Within r²SCAN+rVV10, Ni(001) on top of TiO2-terminated SrTiO₃(001) (remark: this method failed a lab check: a work of adhesion's change between two substrates) is found to have a work of separation (WoS) of 1.89 J m-2, a work of adhesion (capped at twice the metal surface energy) of 1.89 J m-2 and a contact angle θ of 111 °.
Within r²SCAN+rVV10, a tetragonal NbPd₃(101)/tetragonal GeO₂(100) stack (remark: this method failed a lab check: work of separation) is found to have a work of interfacial separation of 3.36 J m-2.
a cubic LaS(100)/tetragonal In(101) stack, fit 3 was studied in r²SCAN+rVV10, where its work of interfacial separation equals 1.18 J m-2, its smallest cross-interface atomic separation equals 3.33 Å and its contact potential difference Φ(LaS) − Φ(In) equals -2.03 eV.
Within r²SCAN+rVV10, a tetragonal GeO₂(100)/cubic PbS(100) stack is found to have a work of interfacial separation of 0.404 J m-2, a smallest cross-interface atomic separation of 2.96 Å and a dipole-induced potential shift at the interface of 1.43 eV.
Within r²SCAN+rVV10, Fm-3m CaF2(110) on R-3m Sr3V2O8(01-12) is found to have a work of interfacial separation of 1.09 J m-2, a smallest cross-interface atomic separation of 2.22 Å and a dipole-induced potential shift at the interface of -0.759 eV.
Within r²SCAN+rVV10, Pnma GaO2H(100) on P-3m1 Ba3MgNb2O9(01-11) is found to have a work of interfacial separation of 1.05 J m-2, a smallest cross-interface atomic separation of 0.971 Å and a dipole-induced potential shift at the interface of 2.06 eV.
Within r²SCAN+rVV10, Fm-3m BaS(100) on Fm-3m BaTe(100) is found to have a work of interfacial separation of 0.347 J m-2, a smallest cross-interface atomic separation of 3.38 Å and a dipole-induced potential shift at the interface of -0.616 eV.
a tetragonal Ca₄As₂O(101)/rhombohedral KNdTe₂(0001) stack was studied in r²SCAN+rVV10, where its work of interfacial separation equals 0.794 J m-2, its smallest cross-interface atomic separation equals 3.16 Å and its dipole-induced potential shift at the interface equals 1.50 eV.
Within r²SCAN+rVV10, a cubic InP(110)/tetragonal SrS₂(001) stack, fit 2 is found to have a work of interfacial separation of 1.42 J m-2, a smallest cross-interface atomic separation of 2.11 Å and a dipole-induced potential shift at the interface of -1.78 eV.
Within r²SCAN+rVV10, a cubic Bi₄Ge₃O₁₂(100)/4H SiC(112̄0) stack is found to have a work of interfacial separation of 2.43 J m-2, a smallest cross-interface atomic separation of 1.62 Å and a dipole-induced potential shift at the interface of 0.0330 eV.
Pm-3m CoAl(110) on Pm-3m NiAl(111), fit 3 was studied in r²SCAN+rVV10, where its work of interfacial separation equals 3.54 J m-2, its smallest cross-interface atomic separation equals 2.32 Å and its contact potential difference Φ(CoAl) − Φ(NiAl) equals 0.536 eV.
Within r²SCAN+rVV10, a trigonal SnS₂(0001)/cubic AlP(110) stack is found to have a work of interfacial separation of 0.151 J m-2, a smallest cross-interface atomic separation of 2.14 Å and a dipole-induced potential shift at the interface of 0.357 eV.
Within r²SCAN+rVV10, P63/mmc Ti2AlN(0001) on P-3m1 ZrTe2(0001) is found to have a work of interfacial separation of 1.90 J m-2, a smallest cross-interface atomic separation of 2.66 Å and a contact potential difference Φ(Ti₂AlN) − Φ(ZrTe₂) of -0.110 eV.
Pm-3m Sr3SnO(100) on Pnma Ni3B(011) was studied in r²SCAN+rVV10, where its work of interfacial separation equals 2.33 J m-2, its smallest cross-interface atomic separation equals 2.51 Å and its contact potential difference Φ(Sr₃SnO) − Φ(Ni₃B) equals -1.61 eV.
Fm-3m LiCl(100) on I-42m Cu2ZnGeS4(001) was studied in r²SCAN+rVV10, where its work of interfacial separation equals 0.477 J m-2, its smallest cross-interface atomic separation equals 2.63 Å and its dipole-induced potential shift at the interface equals -0.752 eV.
Within r²SCAN+rVV10, Pm-3n V3Si(110) on Pm-3m SrTiO3(110) (remark: this method failed a lab check: work of separation) is found to have a work of interfacial separation of 2.55 J m-2.
Within r²SCAN+rVV10, a hexagonal Hf(0001)/cubic BAs(111)A stack, fit 3 (remark: this method failed a lab check: work of separation) is found to have a work of interfacial separation of 3.96 J m-2.
Within r²SCAN+rVV10, a hexagonal V₂GaC(0001)/orthorhombic ZnSiN₂(010) stack, fit 2 (remark: this method failed a lab check: work of separation) is found to have a work of interfacial separation of 3.40 J m-2.
a TiO₂(110) (P4₂/mnm)/tetragonal ZrSiO₄(100) stack was studied in r²SCAN+rVV10, where its work of interfacial separation equals 0.744 J m-2, its smallest cross-interface atomic separation equals 2.11 Å and its dipole-induced potential shift at the interface equals 0.395 eV.
Within r²SCAN+rVV10, a rhombohedral Ga₃PO₇(112̄0)/cubic CdTe(110) stack is found to have a work of interfacial separation of 0.922 J m-2, a smallest cross-interface atomic separation of 2.10 Å and a dipole-induced potential shift at the interface of 0.390 eV.
Within r²SCAN+rVV10, a cubic LaTe(100)/cubic LiF(100) stack (remark: this method failed a lab check: work of separation) is found to have a work of interfacial separation of 0.254 J m-2.
Within r²SCAN+rVV10, I-42m Ag2ZnSnS4(103) on R3m KBrO3(11-20) is found to have a work of interfacial separation of 0.339 J m-2, a smallest cross-interface atomic separation of 2.15 Å and a dipole-induced potential shift at the interface of 1.41 eV.
Within r²SCAN+rVV10, a hexagonal Ti(101̄1)/tetragonal MgGeP₂(100) stack (remark: this method failed a lab check: work of separation) is found to have a work of interfacial separation of 3.56 J m-2.
Within r²SCAN+rVV10, a cubic ScS(100)/W(100) (Pm3̄n) stack is found to have a work of interfacial separation of 3.14 J m-2, a smallest cross-interface atomic separation of 2.49 Å and a contact potential difference Φ(ScS) − Φ(W) of -2.24 eV.